Calculations on O-vacancy defect in an a-Sn-Zn-O film composition of Sn:Zn = 1:2 (atomic) (averaged across sites) with HSE06 (relaxed in HSE06) (remark: a learned potential made the glass; not checked against measurements) yield a lowest single-hop barrier (charge +2, the vacancy moves) of 0.51 eV.
Calculations on substitutional F at the O site in a-InGaZnO with In:Ga:Zn = 10:1:1 (averaged across sites) with HSE06 (remark: a learned potential made the glass; not checked against measurements; a lower hop is often missed; one hop doesn't show how mobile it is; the sites that gave a value needn't be typical) yield a lowest single-hop barrier (charge +1, F moves to another place) of 1.74 eV.
Calculations on interstitial O in amorphous InGaZnO4 (cooled at 270 K/ps) (mean over sites) with HSE06 (remark: a learned potential made the glass; not checked against measurements; it may sooner change its charge at most sites; a lower hop is often missed) yield a lowest single-hop barrier (charge 0, the O-O bond passes to another pair of O) of 1.43 eV.
Calculations on molecular N₂ trapped interstitially in an amorphous In/Ga/Zn oxide, In:Ga:Zn = 1:4:1 (void-adjacent site average) with HSE06 (relaxed in HSE06) (remark: a learned potential made the glass; not checked against measurements; a lower hop is often missed; one hop doesn't show how mobile it is; the sites that gave a value needn't be typical) yield a lowest single-hop barrier (charge 0, N2 moves to another place) of 1.92 eV.